Calculated properties

[r2SCAN] HfSn2O6 (space group Pmmm): shear modulus = 101 GPa, Young's modulus = 262 GPa
[r2SCAN] GeV2O7 (space group P-421m): shear modulus = 23 GPa, Young's modulus = 59 GPa